First-principles data

Compound & Space group & Theory & Lowest optical phonon frequency at Γ (imaginary shown as negative) [cm-1] \\
\hline
PbCdSnS3 & P3m1 & PET-OMat-S (machine-learned potential) & 43.94 \\
Y₃AsS₂ & #164 & GGA-PBEsol & 110.2 \\
CaIrNiP₂ & #119 & PET-OMat-S (machine-learned potential) & 87.03 \\
Ga₄AlSb₅ & #82 & GGA-PBEsol & 66.02 \\
Co₂NiCu & #156 & r²SCAN & 90.46 \\
Sc₃Ru₂Ga & #123 & PET-MAD-S 1.6 (machine-learned potential) & 92.61 \\
AgCuAl₂S₄ & #121 & GGA-PBEsol & 68.79 \\
Co4InS8 & F-43m & PET-OMat-S (machine-learned potential) & 102.1 \\
WCoNi₂ & #139 & PET-OMat-S (machine-learned potential) & 158.1 \\
Ga₅P₄Sb & #82 & PET-OMAD-S+D3(BJ) (machine-learned potential) & 84.79 \\
Rb₂GeClBr₃ & #71 & PET-OMat-S (machine-learned potential) & -120.3 \\
ZnIn₄P₄S & #160 & PET-OMAD-S (machine-learned potential) & 37.65 \\
Si₄C₃Sn & #160 & GGA-PBEsol & 92.93 \\
MAX-phase Zr₂GaC & - & GGA-PBEsol & 67.21 \\
Hf₃Ni₂Si₄ & #12 & GGA-PBEsol & 92.59 \\
AgSn₄Se₅ & #87 & PET-OMAD-S (machine-learned potential) & 23.56 \\
VGaO₂ & #166 & PET-MAD-S 1.6 (machine-learned potential) & 124.2 \\
ZrTa₅Mo₆ & #71 & GGA-PBEsol & 111.5 \\
Hf2IrSi2 & Immm & PET-MAD-S 1.6 (machine-learned potential) & 107.7 \\
MgMnAu₂ & #225 & PET-OMat-S (machine-learned potential) & 67.91 \\
Th₂NBiO & #119 & MACE-MPA-0 (machine-learned potential) & 70.69 \\
YNiAl2 & Cmmm & GGA-PBEsol & 93.72 \\
FePd3Cu & Cmcm & GGA-PBEsol & 98.99 \\
Al₂PAs & #122 & GGA-PBEsol & 105.6 \\